First-principles data

Calculations on Sb on In's site in zinc-blende InP [F-43m] (neutral) with r²SCAN + T-matrix and Boltzmann transport (remark: this method missed its lab check) yield a lattice contribution to the thermal conductivity at 300 K with 1 × 10¹⁷ defects per cm³ of 62.1 W/m·K, a lattice component of the thermal conductivity at 300 K with 1 × 10¹⁸ defects per cm³ of 52.1 W/m·K, a lattice thermal conductivity κ<sub>l</sub> (300 K, 1e19 defects/cm³) of 34.2 W/m·K, a lattice thermal conductivity (LTC) with 1 × 10^20 defects/cm^3 at T = 300 K of 17.1 W/m·K and a phonon thermal conductivity at 300 K and a defect density of 1 × 10²¹ cm⁻³ of 5.89 W/m·K.
With PBEsol (partly with r²SCAN force constants) + T-matrix and Boltzmann transport, we obtain for a Ru<sub>Ge</sub> center in zinc-blende GeSi (modeled as ordered, uncharged defects at 1E20/cm³) (remark: the same calculation in r2SCAN missed its lab check; from a small supercell, whose images affect the defect strongly; the real, disordered material conducts heat much less well) a LTC at 300 K with the defect modelled solely by its mass difference ΔM of 90.0 W/m·K and a lattice thermal conductivity at 300 K with defect scattering from force-constant changes only of 77.2 W/m·K.